Calculated properties

- BaSbAs [P21/m, #11], Sr_Ba defect, substituted fraction x = 1/8: r²SCAN electronic DOS in a window of about ±0.4 eV centered on the Fermi energy 0.298 states/eV per atom
- CsCl-type PdIn, Ti_In defect, 25% Ti doping: HISS electronic DOS in a window of about ±0.4 eV centered on the Fermi energy 0.405 states/eV per atom, spin polarization near the Fermi level 21.03 %, total spin moment ms of the cell 2.213 μB, maximum local spin moment 1.655 μB
- SrIr5Zn7 [C2], neutral Ir vacancy (next to 4 Ir and 6 Zn), 26-atom cell: vdW-DF electronic DOS in a window of about ±0.4 eV centered on the Fermi energy 0.524 states/eV per atom
- SrCaGa4 intermetallic [F-43m, #216], Na_Sr defect, 25% Na doping: v2-sregTM electronic DOS in a window of about ±0.4 eV centered on the Fermi energy 0.451 states/eV per atom